Simulation summary

- Gd-doped wurtzite AlN with Gd on 16.7% of cation sites, zero stress, one Al₄₀Gd₈N₄₈ SQS supercell, coherent switching path through the planar layered-hexagonal structure: DFT (PBEsol) spontaneous polarization (half the charge switched along c) 120.1 μC/cm²
- amorphous Si₃N₄ with surface densities of 4.3 NH₂ and 4.3 NH per nm², reaction [C2H2N3]* + Ru(tmm)(CO)3 → [C2H2N3]Ru(tmm)(CO)2* + CO (Ru(tmm)(CO)3 = tricarbonyl(trimethylenemethane)ruthenium) at a full inhibitor layer of 1,2,4-triazole (bound by triazole + NH2* → C2H2N3* + NH3; 3.4 per nm²), less one molecule per cell,, cell footprint 1.16 nm²: ωB97M-V//r2SCAN+rVV10 (remark: not checked against measurements; from a constrained structure, not a true saddle; its edge-sharing tetrahedra may be unusually reactive; one patch of a glass that a learned potential made; the slab has a lower form) transition-state energy (relative to the separated reactants) 0.21 eV, activation barrier (from the adsorbed state) 1.07 eV
- Hf₂Si (space group I4/mcm, #140), Hf vacancy (V_Hf): PBEsol + dilute-defect thermodynamics with r2SCAN vibrations (remark: the same calculation in r2SCAN missed its lab check on diffusion in compounds) log10 of the equilibrium concentration per lattice site at 400 °C (stoichiometric crystal) -28.6, log10 of the equilibrium concentration per lattice site at 400 °C (0.2 at.% excess Hf) -35.5, log10 of the equilibrium concentration per lattice site at 400 °C (0.2 at.% excess Si) -23.3
- GaLi₂Pt (space group F4̄3m, #216), r2SCAN-relaxed structure: HSE06 + Boltzmann transport with a constant mean free path (remark: the same calculation in r2SCAN missed its lab check; the mean Hall coefficient's sign depends on the scattering that is assumed) ordinary weak-field Hall coefficient at 295 K (negative if electron-like) -0.207 ×10⁻¹⁰ m³/C
- wurtzite AlN, Pd on the Al site (Pd_Al), most stable geometry for each charge state: HSE06 hybrid DFT (remark: not checked against measurements) lowest principal value of the elastic dipole (positive if it expands the crystal) (charge -1, Fermi level at the valence band top) 3.8 eV, middle principal value of the elastic dipole (positive if it expands the crystal) (charge -1, Fermi level at the valence band top) 13.0 eV, highest principal value of the elastic dipole (positive if it expands the crystal) (charge -1, Fermi level at the valence band top) 18.1 eV
- non-crystalline InGaZnO₄, Ga atom (neighbours O at 1.90, 1.90, 1.91 and 1.96 Å; H at 1.90 Å; nearest metal Ga at 3.10 Å; 1.9 Å from the defect) at an O vacancy holding one H (charge +1; as H on metal; the missing O was bonded to 1 In and 2 Ga; nearest metals Ga at 1.9 Å, Ga at 2.1 Å, In at 2.3 Å, Zn at 2.8 Å and Zn at 3.1 Å): r2SCAN ΔSCF (remark: not checked against measurements; a learned potential made the glass; includes a lasting rearrangement of the glass; without the cell's charged background, about 0.2 eV higher per unit of positive charge) core-level Ga 2p binding-energy shift (relative to its element's mean in the defect-free film) 0.04 eV
- amorphous oxide with a metal composition of In:Ga:Zn = 3:1:1, In atom (bonded to 6 O; 3.35 Å from the defect) at interstitial H (charge +1; as a hydroxyl; nearest metals Zn at 2.4 Å, In at 2.6 Å, Ga at 2.7 Å, In at 3.1 Å and In at 3.1 Å): LAK on r2SCAN geometries (remark: such values missed their lab check, which had only other elements; a learned potential made the glass) quadrupole coupling C_Q of ¹¹⁵In 175 MHz
- initially bare Al(110), after adsorbing 13.3 H per nm², reaction 1/2 H2(g) → H(surface), 0.90 nm² cell: rev-vdW-DF2//r2SCAN+rVV10 (remark: r2SCAN+rVV10 missed its lab check; a rebuilt layer, which a real surface needn't reach) mean reaction energy (from zero up to this coverage) 0.01 eV, mean reaction energy (from 8.9 per nm² up to this coverage) 0.01 eV
- substitutional lanthanum at the Hf site in the 180° polarization domain wall lying on (100) in Pca2_1 HfO₂, tetragonal order retained and polar layers in registry across the DW, defect charge -1, site (0, 0, 0) of the nonpolar reference cell, 1 defect/51 Å² of DW: r2SCAN+rVV10 shortest bond of La (at its best place at the wall) 2.24 Å, Bader charge of La (at its best place at the wall) 2.14 e, shortest bond of La (in its preferred domain) 2.21 Å, Bader charge of La (in its preferred domain) 2.14 e
- Ru(CO)₃ adsorbed on the Ru (101̄5) facet: r2SCAN+rVV10//rev-vdW-DF2 (remark: the same calculation in rev-vdW-DF2 missed its lab check) formation energy (against Ru(s), CH4(g), H2O(g) and H2(g)) 3.14 eV
- dissociative attachment reaction e⁻ + [CuI]2(g) → CuI⁻(g) + CuI(g): ωB97M-V//ωB97X-D3(BJ) (remark: not checked against measurements) thermochemical threshold energy at 0 K 1.00 eV
- diamond cubic Si (space group Fd-3m), Fe on Si's site, charge 0, spin 2, about Cs symmetry, nucleus: Si with 4 Si at 2.34 to 2.36 Å, 3.87 Å from the atom with the most spin, mean of 2 alike: DD-PBE0 on HSE06 geometries (remark: the isotropic part lacks core polarization) isotropic ²⁹Si hyperfine coupling a -4.28 MHz, axial ²⁹Si hyperfine coupling b (A∥ = a + 2b) -0.85 MHz
- anatase TiO₂:Y,W (2 Y and 1 W at Ti sites, 8-formula-unit cell), lowest in energy of the arrangements tried, cell shape and volume relaxed, space group P1, parent anatase cell axes with a ≤ b: DFT-LDA (remark: not checked against measurements; the anatase cell is partly reconstructed; the cell is polar, so this may be a frozen ferroelectric's response; includes local shifts around the defects) ionic polarization from formal charges 11.5 μC/cm²
- gas-phase reaction Ti(NHtBu)4 → Ti(NH2)(NHtBu)3 + Me2C=CH2: transition-state theory on r2SCAN-D4//PBE0-D3(BJ) (remark: not checked against measurements) log10 of the high-pressure rate constant in s⁻¹ (200 °C) -14.7, log10 of the high-pressure rate constant in s⁻¹ (300 °C) -9.8, log10 of the high-pressure rate constant in s⁻¹ (400 °C) -6.4
- quartz (O₂Si) (space group P3₂21, #154), interstitial Cu atom complexed with C on the O site (Cuᵢ–C_O), charge 0, spin 1/2, about C1 symmetry, nucleus: Cu with 1 C at 1.82 Å and 1 O at 1.94 Å, part of the defect, 1.82 Å from the atom with the most spin: DD-PBE0 on HSE06 geometries (remark: transition-metal guests' couplings missed their lab check; much of the isotropic part may be the PAW potential's error; the orbital term is left out, and may be large) isotropic ⁶³Cu hyperfine coupling a -178 MHz
- conversion of In(OH)₂(OIn(OH)₂(H₂O))(H₂O) into In(OH)₂(NH₂)(H₂O) and In(OH)₃(H₂O) by reaction with NH₃ in water, 1 M undissociated species in pure water, implicit solvent only: r2SCAN-D4/SMD//B3LYP-D4 (remark: checked against only a few measurements) Gibbs energy of reaction at 25 °C 3.2 kJ/mol